At the r2SCAN level, interstitial C in zinc-blende GaP (F-43m) (charge +1, 1 unpaired electron) shows a distance from C to P (the 2 nearest P) of 1.77 Å, a stretching force constant between C and P (the 2 nearest P) of 15.5 eV/Å², a distance from C to Ga (the nearest Ga) of 1.91 Å and a stretching force constant between C and Ga (the nearest Ga) of 15.8 eV/Å².